MnAl2O4 spinel [Fd-3m] by PBEsol+U+V -> d-projected weight at the valence-band maximum (VBM) within PBEsol+U+V 23 %, average Hubbard interaction ⟨U⟩ by the linear-response (LR) method 6.84 eV, metal–ligand Hubbard ⟨V⟩ (LR) 1.10 eV
FeAlF₅ [Immm] by PBEsol+U+V -> d-projected weight at the valence-band maximum (VBM) within PBEsol+U+V 91 %, average Hubbard interaction ⟨U⟩ by the linear-response (LR) method 6.98 eV, metal–ligand Hubbard ⟨V⟩ (LR) 1.22 eV
kutnohorite CaMn(CO₃)₂ by PBEsol+U+V -> d-projected weight at the valence-band maximum (VBM) within PBEsol+U+V 14 %, average Hubbard interaction ⟨U⟩ by the linear-response (LR) method 6.91 eV, metal–ligand Hubbard ⟨V⟩ (LR) 1.03 eV
BeFeF4 [Cmcm] by PBEsol+U+V -> d-projected weight at the valence-band maximum (VBM) within PBEsol+U+V 92 %, average Hubbard interaction ⟨U⟩ by the linear-response (LR) method 6.64 eV, metal–ligand Hubbard ⟨V⟩ (LR) 1.32 eV
CaFe2F6 [P-31m] by PBEsol+U+V -> d-projected weight at the valence-band maximum (VBM) within PBEsol+U+V 87 %, average Hubbard interaction ⟨U⟩ by the linear-response (LR) method 6.24 eV, metal–ligand Hubbard ⟨V⟩ (LR) 1.04 eV
delafossite CuRhO₂ [R3̄m], element: Cu by PBEsol+U+V -> d-projected weight at the valence-band maximum (VBM) within PBEsol+U+V 75 %
thortveitite-type Mn2P2O7 [C2/m] by PBEsol+U+V -> d-projected weight at the valence-band maximum (VBM) within PBEsol+U+V 24 %, average Hubbard interaction ⟨U⟩ by the linear-response (LR) method 6.65 eV, metal–ligand Hubbard ⟨V⟩ (LR) 1.01 eV
cobalt hexafluorosilicate (CoSiF₆) [R3̄] by PBEsol+U+V -> d-projected weight at the valence-band maximum (VBM) within PBEsol+U+V 25 %, average Hubbard interaction ⟨U⟩ by the linear-response (LR) method 7.82 eV, metal–ligand Hubbard ⟨V⟩ (LR) 1.33 eV